the reaction cyclo[CH(SiI)CHCHCHCH]* → (Cp)* + SiI* on Si-terminated NiSi2(111)
functional: harmonic transition-state theory on RPBE//rev-vdW-DF2
log10 k<sub>fwd</sub> (s⁻¹) at 200 °C: 11.0
log10 k<sub>fwd</sub> (s⁻¹) at 300 °C: 11.6
log10 k<sub>fwd</sub> (s⁻¹) at 400 °C: 11.9
log10 of the reverse rate coefficient in s⁻¹ per surface site at 300 °C, for unit coverages of the reacting species: 10.3

formation of AlCl* and N(CH<sub>3</sub>)<sub>2</sub>* from Al(N(CH<sub>3</sub>)<sub>2</sub>)Cl* on the Al<sub>3</sub>Ti(110) surface terminated by aluminum
functional: harmonic transition-state theory on RPBE//rev-vdW-DF2
log10 k<sub>fwd</sub> (s⁻¹) at 200 °C: 4.0
log10 k<sub>fwd</sub> (s⁻¹) at 300 °C: 5.7
log10 k<sub>fwd</sub> (s⁻¹) at 400 °C: 6.8
log10 of the reverse rate coefficient in s⁻¹ per surface site at 300 °C, for unit coverages of the reacting species: 8.5

the reaction Al(CH3CH(CH2)CH3)2* → Al(CH3CH(CH2)CH3)* + CH3CH(CH2)CH3* on Al/Co-terminated CoAl(110)
functional: harmonic transition-state theory on RPBE//rev-vdW-DF2
log10 k<sub>fwd</sub> (s⁻¹) at 200 °C: 12.2
log10 k<sub>fwd</sub> (s⁻¹) at 300 °C: 12.4
log10 k<sub>fwd</sub> (s⁻¹) at 400 °C: 12.4
log10 of the reverse rate coefficient in s⁻¹ per surface site at 300 °C, for unit coverages of the reacting species: 6.3

surface reaction SiH<sub>2</sub>Cl_ads → SiH<sub>2</sub>_ads + Cl_ads on NiSi(111), Ni/Si termination
functional: harmonic transition-state theory on r2SCAN+rVV10//rev-vdW-DF2
remark: the same calculation in rev-vdW-DF2 missed its lab check on barriers
log10 k<sub>fwd</sub> (s⁻¹) at 200 °C: 8.8
log10 k<sub>fwd</sub> (s⁻¹) at 300 °C: 9.4
log10 k<sub>fwd</sub> (s⁻¹) at 400 °C: 9.9
log10 of the reverse rate coefficient in s⁻¹ per surface site at 300 °C, for unit coverages of the reacting species: 4.3